First-principles data

clean NiAl(110) surface, surface Al atom (bonded to 6 Ni and 4 Al, and to Ga of the adsorbate; level with the adsorbate-free surface's top heavy atom) beside reacted GaEt3 (split into C4H10Ga (on Al and Ni) and C2H5 (on Al and Ni)), adsorbed at a surface density of 1.08 × 10¹⁴ per cm² by r2SCAN+rVV10 (remark: other products may be lower) → shortest bond length Al-Ni 2.46 Å, longest bond length Al-Ni 2.54 Å, shortest bond length Al-Al 2.84 Å, longest bond length Al-Al 2.94 Å, bond length Al-Ga (to the adsorbate) 2.82 Å